We ran r²SCAN on interstitial O in amorphous InGaZnO4 of low density (5.53 g/cm³) (charge -1, with O bonded to Zn at 1.95 Å, Zn at 1.98 Å, In at 2.18 Å, In at 2.25 Å) (remark: a learned potential made the glass) and found that its Bader effective charge of that O is -1.25 e.
When a surface O atom (bonded to H and Si, and to Ru of the adsorbate; 0.3 Å below the adsorbate-free surface's top heavy atom) beside the adsorbed product of the step O-Ru(C5H5)* + H2 → O-RuH* + CpH (earlier: RuCp2 binds at O-H and loses Cp as CpH) on α-cristobalite SiO2(101) with 4.9 single silanols per nm² (coverage 0.61 per nm²) is calculated with PBEsol ΔSCF on r2SCAN+rVV10 geometries (remark: its lab check passed, but had no case like this; the product may have lower forms), the BE(O 1s) relative to E_vac of the surface prior to adsorption (single-line experimental calibration) is 539.38 eV and the ΔBE(O 1s) vs. the substrate peak is 1.44 eV.